Relaxed structures from a DFT study of the reaction CH3OH* + Cl* → CH3O* + HCl* on Mo(110) precovered with 8.9 Cl per nm²

They can include metastable forms and reference structures, such as a clean host or a free molecule. Learned potentials proposed many of the starting structures, and made any amorphous part.

A slab (Cl10Mo64), relaxed in rev-vdW-DF2 with the first 32 atoms held:
74
Lattice="10.9074 0 0 -3.6358 10.2836 0 0 0 25" pbc="T T F"
Mo 0 0 6
Mo 2.727 0 6
Mo 5.454 0 6
Mo 8.181 0 6
Mo -0.909 2.571 6
Mo 1.818 2.571 6
Mo 4.545 2.571 6
Mo 7.272 2.571 6
Mo -1.818 5.142 6
Mo 0.909 5.142 6
Mo 3.636 5.142 6
Mo 6.363 5.142 6
Mo -2.727 7.713 6
Mo 0 7.713 6
Mo 2.727 7.713 6
Mo 5.454 7.713 6
Mo 0.909 1.285 8.226
Mo 3.636 1.285 8.226
Mo 6.363 1.285 8.226
Mo 9.089 1.285 8.226
Mo 0 3.856 8.226
Mo 2.727 3.856 8.226
Mo 5.454 3.856 8.226
Mo 8.181 3.856 8.226
Mo -0.909 6.427 8.226
Mo 1.818 6.427 8.226
Mo 4.545 6.427 8.226
Mo 7.272 6.427 8.226
Mo -1.818 8.998 8.226
Mo 0.909 8.998 8.226
Mo 3.636 8.998 8.226
Mo 6.363 8.998 8.226
Mo 2.721 0.005 10.431
Mo 1.805 2.571 10.422
Mo 4.533 2.579 10.433
Mo 6.357 5.145 10.43
Mo 3.631 5.157 10.422
Mo 5.453 7.73 10.422
Mo 8.179 7.715 10.401
Mo 4.558 10.275 10.414
Mo 7.255 10.278 10.42
Mo -0.91 2.579 10.492
Mo 7.279 2.572 10.497
Mo 0.911 5.141 10.527
Mo 2.719 7.713 10.49
Mo 1.815 10.28 10.5
Mo -1.797 5.127 10.553
Mo 0.022 7.697 10.553
Mo 0.945 1.293 12.501
Mo 4.546 6.396 12.505
Mo 6.388 8.98 12.536
Mo 6.443 1.232 12.589
Mo 5.418 3.796 12.642
Mo 2.719 3.872 12.591
Mo 8.144 3.856 12.634
Mo 7.218 6.499 12.641
Mo -1.904 9.027 12.639
Mo 0.896 9.036 12.632
Mo 9.036 1.265 12.704
Mo 3.679 1.352 12.66
Mo -0.951 6.458 12.653
Mo 3.64 9.055 12.702
Mo 0.035 3.811 12.869
Mo 1.873 6.422 12.874
Cl 6.794 4.856 14.517
Cl -0.495 9.969 14.521
Cl 5.283 2.046 14.604
Cl 1.539 2.619 14.572
Cl 9.262 2.854 14.625
Cl 3.489 5.398 14.575
Cl -2.369 7.458 14.585
Cl 2.215 8.323 14.624
Cl 5.352 9.716 14.614
Cl 0.233 5.618 14.663
